Computed values

With LDA (VWN), we obtain for Cu1 Pt3 (P6₃/mmc, no. 194) a density of states within about 0.2 eV of the Fermi level of 0.938 states/eV per atom.
With PBEsol+SOC, we obtain for L21 ScPd₂In (lattice parameters set to TiPd₂In values) a density of states within about 0.2 eV of the Fermi level of 0.483 states/eV per atom and a mean Fermi velocity of 6.389 10⁵ m/s.
Calculations on ordered Co₂Ge₀.₅Si₀.₅ (P4/mmm, no. 123) (lattice parameters set to Pt₄GeSi values) with HSE06 (remark: doubtful: the cell isn't fully relaxed) yield a density of states within about 0.2 eV of the Fermi level of 0.387 states/eV per atom, a spin polarisation near the Fermi level of -6.53 % and a largest spin moment on one atom of 1.864 μB.
Calculations on Nb2 Si1 (I4/mcm, no. 140) (lattice parameters set to Mo₂Si values) with r2SCAN+SOC yield a density of states within about 0.2 eV of the Fermi level of 0.607 states/eV per atom.
Calculations on Co2Zn2Si (P-3m1) (on the lattice of Co2Al2Si) with MS2 yield a density of states within about 0.2 eV of the Fermi level of 0.557 states/eV per atom.
With GGA-PBEsol, we obtain for VZrCN (I41md) a density of states within about 0.2 eV of the Fermi level of 0.594 states/eV per atom, a shear modulus (Hill average) of 151.6 GPa, a Young's modulus (Hill average) of 382.0 GPa, an elastic constant C11 of 563.5 GPa, an elastic constant C12 of 123.6 GPa and an elastic constant C13 of 123.3 GPa.
With optB86b-vdW, we obtain for Ru2 Ta1 Zr1 (P4/mmm, no. 123) a density of states within about 0.2 eV of the Fermi level of 0.839 states/eV per atom and a mean Fermi velocity of 3.728 10⁵ m/s.
With GGA-PBEsol, we obtain for strontium tetrasulfide (C2/c, no. 15) a density of states within about 0.2 eV of the Fermi level of 0.497 states/eV per atom, a shear modulus (Hill average) of 8.70 GPa, a Young's modulus (Hill average) of 23.93 GPa, a Poisson's ratio (Hill average) of 0.376, a longitudinal speed of sound in a polycrystal of 3.611 km/s and a transverse speed of sound in a polycrystal of 1.611 km/s.
Calculations on C1 N1 Zr4 (Cmmm, no. 65) with MS1 yield a density of states within about 0.2 eV of the Fermi level of 0.598 states/eV per atom.
Calculations on Ce1 Fe1 Ge3 (I4mm, no. 107) (uniaxial ε_[001] = +2%, ε_⊥ = 0) with rSCAN (remark: doubtful: the average over energy may be far from the value at the Fermi level itself, and can even change the other way) yield a density of states within about 0.2 eV of the Fermi level of 0.960 states/eV per atom.
With r²SCAN, we obtain for W2PtIr (Amm2) a density of states within about 0.2 eV of the Fermi level of 0.688 states/eV per atom.
With r²SCAN, we obtain for Sr5Mg (R32) (remark: doubtful: the average over energy may be far from the value at the Fermi level itself, and can even change the other way) a density of states within about 0.2 eV of the Fermi level of 1.140 states/eV per atom.
Calculations on Li2PtSn (F-43m) with AM05 yield a density of states within about 0.2 eV of the Fermi level of 0.329 states/eV per atom, a mean Fermi velocity of 9.627 10⁵ m/s, a Drude plasma energy (mean over directions) of 7.238 eV and a resistivity times mean free path, ρλ (mean over directions) of 9.225 10⁻¹⁶ Ω m².
With HSE03+SOC, we obtain for Ni1 Ta2 V3 (R3̄m, no. 166) a density of states within about 0.2 eV of the Fermi level of 0.952 states/eV per atom.
With HSE06, we obtain for Al1 As1 Bi1 P1 (P4̄m2, no. 115) (lattice parameters set to TlAlPAs values) a density of states within about 0.2 eV of the Fermi level of 0.130 states/eV per atom.
With GGA-PBEsol, we obtain for Ag1 Au1 Pt1 Y1 (I4̄m2, no. 119) (under uniaxial strain of -0.5% in the [001] direction) a density of states within about 0.2 eV of the Fermi level of 0.385 states/eV per atom, a mean Fermi velocity of 5.456 10⁵ m/s, an energy relative to the unstrained cell of 0.211 meV/atom and a uniaxial stress, positive in tension of -0.575 GPa.
Calculations on Al4 As1 Bi2 Sb1 (P2/m, no. 10) with GGA-PBEsol (remark: doubtful) yield a density of states within about 0.2 eV of the Fermi level of 0.468 states/eV per atom.
With vdW-DF3-opt2, we obtain for La2Rh3Ge (R-3m) (-3% biaxial strain in the (0001) plane) a density of states within about 0.2 eV of the Fermi level of 0.584 states/eV per atom, an energy relative to the unstrained cell of 23.57 meV/atom and a mean in-plane stress, positive in tension of -6.811 GPa.
With OFR2, we obtain for dihafnium silicide (I4/mcm, no. 140) a density of states within about 0.2 eV of the Fermi level of 0.399 states/eV per atom.
Calculations on Al1 Si1 Ti1 (P6̄2m, no. 189) with LDA yield a density of states within about 0.2 eV of the Fermi level of 0.840 states/eV per atom.
With r²SCAN, we obtain for MgTiZn (P4/nmm) (on the lattice of MgHfZn) a density of states within about 0.2 eV of the Fermi level of 0.679 states/eV per atom.
With r²SCAN, we obtain for dihafnium nitride (R3̄m, no. 166) a density of states within about 0.2 eV of the Fermi level of 0.683 states/eV per atom, a mean Fermi velocity of 4.044 10⁵ m/s, an elastic constant C11 of 334.2 GPa, an elastic constant C12 of 109.5 GPa, an elastic constant C13 of 103.3 GPa and an elastic constant C33 of 332.5 GPa.
With WC, we obtain for Ag2 Ca3 Zn1 (P4/mmm, no. 123) a density of states within about 0.2 eV of the Fermi level of 0.784 states/eV per atom.
Calculations on Cd1 Sc1 Zn1 Zr1 (I4/mmm, no. 139) with WC yield a density of states within about 0.2 eV of the Fermi level of 1.005 states/eV per atom.
Calculations on Al2 Bi1 In1 P2 (P3m1, no. 156) (lattice parameters set to InAl₂P₂Sb values) with OFR2 yield a density of states within about 0.2 eV of the Fermi level of 0.202 states/eV per atom.
Calculations on Al2 In1 Zn2 (I4/mmm, no. 139) with LDA+SOC yield a density of states within about 0.2 eV of the Fermi level of 0.278 states/eV per atom.
Calculations on S5 Te1 V1 W2 (Cm, no. 8) with rVV10 yield a density of states within about 0.2 eV of the Fermi level of 0.323 states/eV per atom, a spin polarisation near the Fermi level of -3.33 % and a largest spin moment on one atom of 0.443 μB.
With HISS, we obtain for Ba1 La2 O2 (I4/mmm, no. 139) (lattice parameters set to BaY₂O₂ values) a density of states within about 0.2 eV of the Fermi level of 0.617 states/eV per atom.
With GGA-PBEsol, we obtain for Ru3 Si4 W1 (R3, no. 146) a density of states within about 0.2 eV of the Fermi level of 0.572 states/eV per atom.
With TASK, we obtain for CaIrSn (P4/nmm) (+1.5% biaxial strain in the (001) plane) a density of states within about 0.2 eV of the Fermi level of 0.432 states/eV per atom.
Calculations on Ni2Si (Fm-3m) (on the lattice of Ir2Si) with LDA yield a density of states within about 0.2 eV of the Fermi level of 0.794 states/eV per atom, a mean Fermi velocity of 4.056 10⁵ m/s and a largest spin moment on one atom of 0.000 μB.
With LDA, we obtain for Co1 Ru1 Ta1 (P6₃/mmc, no. 194) (under uniaxial strain of +3% in the [0001] direction) a density of states within about 0.2 eV of the Fermi level of 0.666 states/eV per atom, an energy relative to the unstrained cell of 13.94 meV/atom and a uniaxial stress, positive in tension of 11.12 GPa.